DFT results

Cu3AgP8 (space group P21), temperature: 300
functional: Boltzmann equation in PET-MAD, on a structure that the potential relaxed and DFT didn't
relative coherence contribution to the lattice thermal conductivity at 300 K (BTE, machine-learned potential): 29.00 %
four-phonon scattering fraction for heat-carrying phonons at 300 K (BTE, MLIP): 16.0 %
phonon mean free path at 50% cumulative lattice thermal conductivity at 300 K (BTE, machine-learning potential): 8.9 nm
lattice contribution to the a-axis thermal conductivity at 300 K (MLFF + BTE): 0.68 W/m-K
κ_lat along the b axis at 300 K from the phonon Boltzmann equation with a machine-learned potential: 0.92 W/m-K
lattice thermal conductivity along the c axis at 300 K (BTE, MLIP): 0.95 W/m-K

Ba3SbN (space group P63/mmc), (11-20) surface
functional: r2SCAN
ionisation energy: 1.96 eV

behierite (TaBO4), temperature: 300
functional: Boltzmann equation in r2SCAN
BTE-calculated mean phonon thermal conductivity κ_ph at 300 K using the r²SCAN functional: 46.01 W/m-K
lattice thermal conductivity along the least conductive direction at 300 K (BTE, r2SCAN): 43.09 W/m-K
lattice thermal conductivity anisotropy ratio κ_max/κ_min at 300 K (BTE, r2SCAN): 1.20
average relative linewidth ⟨Γ/ω⟩ at 300 K from the r2SCAN phonon Boltzmann equation: 0.65 %
relative coherence contribution to the lattice thermal conductivity at 300 K (BTE, r2SCAN): 1.00 %

TiGe7O16 (space group Fmmm)
functional: HSE06
calculated band gap in the presence of spin-orbit coupling: 3.81 eV
density: 5.97 g cm⁻³
energy above the lowest-energy combination of other phases: 17 meV/atom

Be3Zr2O7 (space group P-421m)
functional: r2SCAN
density: 4.84 g cm⁻³

AgCuGa2Se4 (space group I-4)
functional: r2SCAN
lattice contribution to the thermal conductivity at 300 K, maximized over direction (Boltzmann equation, r2SCAN functional): 2.23 W/m-K

Sn3Ge (space group Pmc21), temperature: 300, bands: hse06, doping: 20
functional: r2SCAN's bands fitted to HSE06's (with spin-orbit coupling)
E_g used (HSE06+SOC, < 0 for band overlap): -0.06 eV

Cs4Zn7Ga3Sb13 (space group R3c), temperature: 300
functional: Boltzmann equation in r2SCAN
BTE-calculated mean phonon thermal conductivity κ_ph at 300 K using the r²SCAN functional: 1.25 W/m-K
lattice thermal conductivity along the least conductive direction at 300 K (BTE, r2SCAN): 1.25 W/m-K
lattice thermal conductivity anisotropy ratio κ_max/κ_min at 300 K (BTE, r2SCAN): 1.00
mode-averaged phonon linewidth normalized by frequency at 300 K with the r2SCAN meta-GGA: 1.3 %
off-diagonal share of κ_lat at 300 K with the r2SCAN meta-GGA: 11 %

Li6Zn2Ta5Sb5O30 (space group P1)
functional: r2SCAN
energy above the lowest-energy combination of other phases: 38 meV/atom

NaLi5Zn3S6 (space group P31m)
functional: r2SCAN
volume per atom: 17.3 Å³ per atom

MgCd2ZnSb4 (space group Pc), temperature: 600, bands: hse06, carriers: holes, doping: 19
functional: AMSET without the carriers' screening of phonons (r2SCAN's bands fitted to HSE06's, with spin-orbit coupling)
S (AMSET, p = 10¹⁹ cm⁻³, T = 600 K): 287 μV K⁻¹
peak thermoelectric power factor (PF) for holes calculated with AMSET at 600 K: 18.1 μW/(cm K²)
AMSET best-axis power factor S²σ at optimal hole doping at 600 K: 23.2 μW/(cm K²)
p-type power factor anisotropy at 600 K (AMSET, best-axis peak over worst-axis value at the same doping): 1.8
dimensionless figure of merit at 600 K, optimized over hole concentration, for an assumed phonon thermal conductivity: 0.62

Ga2SnTe (space group I-42d), temperature: 300
functional: r2SCAN+rVV10
lattice contribution to the thermal conductivity at 300 K, maximized over direction (Boltzmann equation, r2SCAN functional): 9.37 W/m-K
average lattice thermal conductivity κ_L at 300 K without isotope scattering (Boltzmann transport equation, r2SCAN): 9.18 W/m-K
Γ_4ph/Γ_total of heat-carrying phonons at 300 K (r2SCAN, BTE): 12.0 %
mean free path above which phonons carry half of the heat at 300 K (Boltzmann transport, r²SCAN): 125.4 nm
r2SCAN-BTE κ_l ∥ a at 300 K: 9.37 W/m-K
BTE-calculated b-direction phonon thermal conductivity κ_ph at 300 K in r2SCAN: 9.37 W/m-K

HfTiN2 (space group R-3m)
functional: PBEsol
density: 10.15 g cm⁻³
energy above the lowest-energy combination of other phases: 37 meV/atom
density of states at the Fermi energy: 0.39 per eV per atom

Ho3MnNi4Sb4 (space group P-43m), double counting: fixed, bands: r2scan, kelvin: 600
functional: r2SCAN+DMFT at 600 K with a fixed double counting, paramagnetic, with an assumed rate for phonons
dc resistivity ρ at T = 600 K (DMFT): 230 micro-ohm cm
thermopower at 600 K from DMFT: 0.0 μV K⁻¹

La2O2Te5 (space group Cmcm)
functional: rev-vdW-DF2
density: 6.34 g cm⁻³
energy above the lowest-energy combination of other phases: 102 meV/atom
density of states at the Fermi energy: 0.32 per eV per atom

Li2BaGa2O2N2 (space group P42/m), temperature: 300, mass of: Li, mass: 23.0
functional: Boltzmann equation in the hybrid HSE06, with Li's mass set to 23
direction-averaged lattice thermal conductivity κ_lat at 300 K from the HSE06 phonon BTE with one element's atomic mass altered: 4.25 W/m-K
largest principal value of the HSE06 BTE lattice thermal conductivity tensor at 300 K after mass substitution on one element: 7.03 W/m-K
phonon thermal conductivity κ_ph in the lowest-κ direction at 300 K, from the Boltzmann equation with the HSE06 hybrid functional and a modified mass for one element: 2.87 W/m-K
ratio of maximum to minimum directional lattice thermal conductivity at 300 K from the Boltzmann transport equation with HSE06 and a modified atomic mass for one element: 2.45
HSE06-BTE mean phonon thermal conductivity κ_ph at 300 K with no isotope disorder and the mass of one element substituted: 4.36 W/m-K
average phonon linewidth-to-frequency ratio at 300 K from the HSE06 Boltzmann transport equation with the mass of one element altered: 2.00 %

(1 1 0)-oriented CsGaSCl2 surface (space group Immm)
functional: r2SCAN
E_surf: 0.07 J/m2

FeCoB2 (space group Pmn21)
functional: r2SCAN
density: 7.23 g cm⁻³
energy above the lowest-energy combination of other phases: 34 meV/atom
E_coh: 5.69 eV/atom
density of states at the Fermi energy: 0.45 per eV per atom

ScTeSe (space group P-1), temperature: 600, bands: hse06, carriers: electrons, doping: 19
functional: strained cells' stresses (r2SCAN)
longitudinal modulus C_L as entered in AMSET: 82 GPa

Co2Ni (space group Pnma)
functional: r2SCAN
net magnetic moment μ: 1.45 μ_B/atom

(01-13)-oriented CsK8Br surface (space group P3m1)
functional: r2SCAN+rVV10
E_surf: 0.14 J/m2

Mg2Pt3O8 (space group R-3m)
functional: r2SCAN
density: 8.29 g cm⁻³
energy above the lowest-energy combination of other phases: 27 meV/atom
E_coh: 4.67 eV/atom

HfTiNb2 (space group F-43m)
functional: PBEsol
density: 9.45 g cm⁻³
energy above the lowest-energy combination of other phases: 87 meV/atom
density of states at the Fermi energy: 1.89 per eV per atom

(10-12)-oriented Sr6Ca2ScO9 surface (space group P-31m)
functional: r2SCAN
vacuum work function: 2.63 eV